Simulation summary

We ran HSE06 defect energies in mass action on a 4H-SiC crystal grown at 1400 °C (anion share 1) with Al incorporated at 10^17.7 cm⁻³ and found that its log₁₀ of the free-hole density nh in cm⁻³ is 16.84 and its supersaturation expressed as a chemical potential difference is -0.876 eV.